Calculated properties

Crystal & System & Method & Remark & Result \\
\hline
H/Ge(100)-(2×1) with H-Ge-Ge-H dimers & etch step (*Ge)Ge(OH)3 + HF(g) → *GeH + GeF(OH)3(g) (HF breaking the last Ge-Ge back bond; once the site has reacted with 2 H2O), 1.28 nm² cell & transition-state theory on HSE06-D3(BJ)//r²SCAN+rVV10 with a ωB97M-V cluster correction & r2SCAN+rVV10 missed its lab check on barriers & log10(r/s⁻¹) for barrier crossing per vacant site from the gas at 1 Torr and 25 °C -23.5; log10(r/s⁻¹) for barrier crossing per vacant site from the gas at 1 Torr and 250 °C -12.3; log10(r/s⁻¹) for barrier crossing per vacant site from the gas at 1 Torr and 600 °C -6.3; log10 of the rate constant in s⁻¹ for passage from the adsorbed state through the TS at 25 °C -20.8; log10 of the rate constant in s⁻¹ for passage from the adsorbed state through the TS at 250 °C -6.4; log10 of the rate constant in s⁻¹ for passage from the adsorbed state through the TS at 600 °C 1.4 \\
α-cristobalite SiO$_{2}$(101) with 4.9 F atoms per nm² & etch step (*O)2SiF2 + Cl(g) → (*O)SiClF2 + *O• (Cl• breaking the Si-O back bond, from the Si side; once the site has reacted with 1 HF), 1.63 nm² cell & transition-state theory on HSE06-D3(BJ)//r²SCAN+rVV10 with a ωB97M-V cluster correction & r2SCAN+rVV10 missed its lab check on barriers; semilocal DFT tends to lower or remove radicals' barriers; without the halogen atom's spin-orbit coupling & log10(rate/s⁻¹) per free site, from the gas at 1 Torr and 25 °C -22.9; log10(rate/s⁻¹) per free site, from the gas at 1 Torr and 250 °C -11.2; log10(rate/s⁻¹) per free site, from the gas at 1 Torr and 600 °C -4.8 \\
Br/Si(100)-(2×1) with Br-Si-Si-Br dimers & etch step (*Si)2(*SiBr)SiBr + MeOH(g) → (*Si)2(*SiBr)Si(OCH3) + HBr(g) (MeOH replacing Br), 1.18 nm² cell & transition-state theory on r²SCAN+rVV10 & this method missed its lab check on barriers & log10(r/s⁻¹) for barrier crossing per vacant site from the gas at 1 Torr and 25 °C -11.3; log10(r/s⁻¹) for barrier crossing per vacant site from the gas at 1 Torr and 250 °C -6.2; log10(r/s⁻¹) for barrier crossing per vacant site from the gas at 1 Torr and 600 °C -3.4; log10 of the rate constant in s⁻¹ for passage from the adsorbed state through the TS at 25 °C -5.3; log10 of the rate constant in s⁻¹ for passage from the adsorbed state through the TS at 250 °C 1.1; log10 of the rate constant in s⁻¹ for passage from the adsorbed state through the TS at 600 °C 4.5 \\
β-Si3N4(0001) with 6.0 NH2 and 6.0 NH per nm² & etch step (*N)2(*NH)Si(CH3) + HF(g) → (*N)2(*NH)SiF + CH4(g) (HF replacing CH3), 1.50 nm² cell & transition-state theory on HSE06-D3(BJ)//r²SCAN+rVV10 & r2SCAN+rVV10 missed its lab check on barriers; a higher saddle may lie on the way & log10(r/s⁻¹) for barrier crossing per vacant site from the gas at 1 Torr and 250 °C -11.1; log10(r/s⁻¹) for barrier crossing per vacant site from the gas at 1 Torr and 600 °C -5.3; log10 of the rate constant in s⁻¹ for passage from the adsorbed state through the TS at 25 °C -23.6; log10 of the rate constant in s⁻¹ for passage from the adsorbed state through the TS at 250 °C -7.7; log10 of the rate constant in s⁻¹ for passage from the adsorbed state through the TS at 600 °C 0.8 \\
clean α-Al$_{2}$O$_{3}$(1-102) surface & etch step *Al + *OH + HF(g) → *Al-F + H2O(g) (HF turning OH into H2O; once the site has reacted with 1 HF), 1.22 nm² cell & transition-state theory on rev-vdW-DF2//r²SCAN+rVV10 & not checked against measurements; a lower path may exist; the products lie above the transition state & log10(r/s⁻¹) for barrier crossing per vacant site from the gas at 1 Torr and 600 °C 4.5; log10 of the rate constant in s⁻¹ for passage from the adsorbed state through the TS at 25 °C -3.2; log10 of the rate constant in s⁻¹ for passage from the adsorbed state through the TS at 250 °C 3.9; log10 of the rate constant in s⁻¹ for passage from the adsorbed state through the TS at 600 °C 7.7 \\